Computed values

Calculations on UGdRa2O6 (space group Fm-3m, #225) with r²SCAN+U yield a net moment of 0.0 μB per atom.
With DFT-r2SCAN, we obtain for Na3AmF6 (space group P21/c) a net moment of 0.6 μB per atom.
With DFT-r2SCAN, we obtain for Ni9Fe2Nb (space group P4/mmm, #123) a net moment of 0.0 μB per atom.
With DFT-r2SCAN, we obtain for AuCu3La3 (space group Imm2, #44) a net moment of 0.1 μB per atom.
With DFT-r2SCAN, we obtain for Al14Cr (space group P42/mnm, #136) a net moment of 0.0 μB per atom.
Calculations on AgMo2O13P3 (space group P21/c, #14) with r²SCAN+U yield a net moment of 0.0 μB per atom.
Calculations on Ni8Ta (space group I4/mmm, #139) with DFT-r2SCAN yield a net moment of 0.3 μB per atom.
With r²SCAN+rVV10, we obtain for C12H12Br2CuN2O3 (space group P-1, #2) a net moment of 0.0 μB per atom.
With DFT-r2SCAN, we obtain for Zn2Ni3Ti (space group P-3m1, #164) a net moment of 0.0 μB per atom.
With DFT-r2SCAN, we obtain for Pd9Mn2As (space group P4/mmm, #123) a net moment of 0.8 μB per atom.
With DFT-r2SCAN, we obtain for Pu4LaS5 (space group C2/m, #12) a net moment of 0.0 μB per atom.
Calculations on HfNpK2O6 (space group Fm-3m, #225) with r²SCAN+U yield a net moment of 0.0 μB per atom.
With r²SCAN+U+rVV10, we obtain for CrBr2 (space group C2/m, #12) a net moment of 0.0 μB per atom.
With DFT-r2SCAN, we obtain for GaZnCo (space group Pmmm, #47) a net moment of 0.0 μB per atom.
Calculations on Co2CuNaF8 (space group Cmmm, #65) with r²SCAN+U yield a net moment of 0.4 μB per atom.
With DFT-r2SCAN, we obtain for HgAgBaF6 (space group P1, #1) a net moment of 0.1 μB per atom.
With r²SCAN+U+rVV10, we obtain for ZnMn3O7·3H2O (space group R-3) a net moment of 0.5 μB per atom.
With DFT-r2SCAN, we obtain for Sn4Ag4Ce3 (space group Immm, #71) a net moment of 0.0 μB per atom.
Calculations on PaI2Br2 (space group Cmmm, #65) with r²SCAN+rVV10 yield a net moment of 0.2 μB per atom.
Calculations on Ir3Sr5O12 (space group P-62m, #189) with DFT-r2SCAN yield a net moment of 0.1 μB per atom.
Calculations on Ag4CoY5 (space group P4/mmm, #123) with DFT-r2SCAN yield a net moment of 0.0 μB per atom.
With DFT-r2SCAN, we obtain for RuGd2Li (space group Fm-3m, #225) a net moment of 3.7 μB per atom.
Calculations on Ni4CoTa (space group F-43m, #216) with DFT-r2SCAN yield a net moment of 0.4 μB per atom.
With r²SCAN+rVV10, we obtain for PdCu3Br8 (space group C2/m, #12) a net moment of 0.0 μB per atom.
Calculations on Cr6YS8 (space group R-3, #148) with DFT-r2SCAN yield a net moment of 0.0 μB per atom.
With DFT-r2SCAN, we obtain for GaRhV2 (space group I4/mmm, #139) a net moment of 0.0 μB per atom.
Calculations on CoAgKCl5 (space group C2/c, #15) with r²SCAN+U+rVV10 yield a net moment of 0.0 μB per atom.
With DFT-r2SCAN, we obtain for IrCoBaAs2 (space group I-4m2, #119) a net moment of 0.0 μB per atom.
With DFT-r2SCAN, we obtain for TcRbCsF6 (space group P-31c, #163) a net moment of 0.3 μB per atom.
Calculations on ZrFe4Al (space group F-43m) with DFT-r2SCAN yield a net moment of 1.2 μB per atom.
Calculations on UTlNaBr6 (space group P-31c, #163) with r²SCAN+U yield a net moment of 0.2 μB per atom.
Calculations on Ni17Ge4Se4 (space group P4mm, #99) with r²SCAN+rVV10 yield a net moment of 0.0 μB per atom.